We ran DFT (PBEsol) on the Ta₅Co(100) surface [C2/m, #12] (4.8 Å film) and found that its E_surf is 3.1 J/m². We ran r2SCAN meta-GGA on the Ti₂GaC(112̄0) surface [R3m, #160] (6.1 Å film) and found that its E_surf is 2.4 J/m². We ran PET-MAD-S 1.6 (machine-learned potential) on the (100) surface of Ti2Co [I4/mcm] (11.6 Å film) and found that its E_surf is 2.4 J/m². We ran OFR2 on the V₃W₂Al(101) surface [P4/mmm, #123] (11.7 Å film) (remark: doubtful: it includes the strain energy of another functional's geometry) and found that its E_surf is 3.1 J/m². We ran PET-OMat-S (machine-learned potential) on the Ca₃Mg₂In₃(010) surface [Immm, #71] (4.9 Å film) and found that its E_surf is 0.5 J/m². We ran optPBE-vdW on the RuCoNi₂(101̄0) surface [R3̄m, #166] (4.4 Å film) (remark: doubtful: it includes the strain energy of another functional's geometry) and found that its E_surf is 2.4 J/m². We ran SCAN+rVV10 on the (001) surface of CeO [Fm-3m] (12.3 Å film) and found that its E_surf is 1.4 J/m². When the Sc₆RuGa₂(101̄0) surface [P6̄2m, #189] (19.8 Å film) is calculated with HSE06 hybrid DFT (remark: doubtful: it includes the strain energy of another functional's geometry), the E_surf is 1.4 J/m².